| Formula | Space group | Functional | Volume [Å³/atom] |
|---|---|---|---|
| trigonal TiMoSSe3 | P3m1 | PBE+D3(BJ) | 20 |